{"formula": "step Rh(1,3-CHD)* + O* ⟶ Rh(cyclo[CH2CHCHCHCHCH])* + OH* on the (100) surface of Rh", "case": "chd: 1,3-cyclohexadiene", "xc": "harmonic transition-state theory on RPBE//rev-vdW-DF2", "remark": "a bond is so stretched that an adsorbate may be little more than its pieces; a lower path, on which other bonds change too, may exist", "log10 of the reverse reaction rate per site in s⁻¹ at unit coverages and 300 °C": 2.1}
{"formula": "reaction MoH2Cp2* + H* → MoH2(Cp)* + CpH* on Mo(111)", "xc": "harmonic transition-state theory on RPBE//rev-vdW-DF2", "remark": "the saddle is only one stage's, and another may be higher; the barrier may be far too high, as the path may not begin at the reactant's lowest pose; DFT didn't follow the whole path", "log10 of the reverse reaction rate per site in s⁻¹ at unit coverages and 300 °C": -4.2}
{"formula": "reaction Al(iPr-amd)(CH3)2* → Al(iPr-amd)(CH3)* + CH3* on Al-terminated NiAl(100)", "case": "iPr-amd: N,N'-diisopropylacetamidinate", "xc": "harmonic transition-state theory on RPBE//rev-vdW-DF2", "log10 of the reverse reaction rate per site in s⁻¹ at unit coverages and 300 °C": -0.6, "base-10 logarithm of the reactive sticking coefficient at 300 °C": -15.3}
{"formula": "N2H4* + F* -> NH2NH* + HF* on Pt (111)", "xc": "harmonic transition-state theory on optB88-vdW//rev-vdW-DF2", "remark": "the same calculation in rev-vdW-DF2 missed its lab check on barriers", "log10 of the reverse reaction rate per site in s⁻¹ at unit coverages and 300 °C": 8.2}